When Ti2Pd3 [Cmcm] is calculated with r2SCAN, the formation energy is -0.62 eV per atom.
When sodium telluride (Na2Te) [Fm-3m] is calculated with r2SCAN, the formation energy is -1.13 eV per atom. Experiment gives it a formation enthalpy of -353 kJ/mol (cubic, 298 K).
When CuMg2InSe4 [Cm] is calculated with r2SCAN, the formation energy is -0.98 eV per atom.
When Cr9CoB6 [I4/m] is calculated with r2SCAN, the formation energy is -0.27 eV per atom.
When Hf3RuRh4 [Pbam] is calculated with PBEsol, the formation energy is -0.79 eV per atom.
When Zr2IrAl3 [R-3m] is calculated with r2SCAN, the formation energy is -0.83 eV per atom.
We ran r2SCAN on Chevrel phase CaMo6S8 and found that its formation energy is -1.03 eV per atom.
When CsSb2S4 [P-1] is calculated with r2SCAN, the formation energy is -0.64 eV per atom.
When (C5H9N2)(HF2) [P21/m] is calculated with r2SCAN+rVV10, the formation energy is -0.43 eV per atom.
When Co3In2O8 [C2/m] is calculated with r2SCAN, the formation energy is -1.47 eV per atom.
When RhSbAs [P21/c] is calculated with r2SCANh, the formation energy is -0.64 eV per atom.
We ran r2SCAN+rVV10 on LaAuSb2 [P4/nmm] (no spin) and found that its formation energy is -0.87 eV per atom.